Simulation summary

r²SCAN predicts that Ta₈Pd₄₀Au₁₆C (P4mm) (spin polarisation off) has a volume of 15.7 Å3/atom.

the study of a defect in DD-RSH-CAM (with r2SCAN+rVV10's lattice and size correction) predicts that interstitial Na (Naᵢ) in alacranite (As₈S₉) has a DD-RSH-CAM donor transition level below the conduction band minimum of 0.44 eV, a defect acceptor level above the VBM (DD-RSH-CAM) of 2.63 eV and a distance of the deepest charge transition level from the closer band edge, calculated with DD-RSH-CAM of 0.44 eV.

r²SCAN gives Ti₈C₅ (R-3m) a magnetization M of 0.00 μB/atom.

the study of adsorption in BEEF-vdW (on RPBE's structures) gives a (1 0 2)-oriented surface of BiCuOS (P4/nmm) (slab: large) a Bayesian error estimate σ for the adsorption energy of hydrogen (BEEF-vdW) of 0.24 eV, a BEEF-vdW ensemble spread in ΔE_ads(CH₃) of 0.21 eV and a BEEF-vdW ensemble uncertainty in the adsorption energy difference between H and CH₃ of 0.37 eV.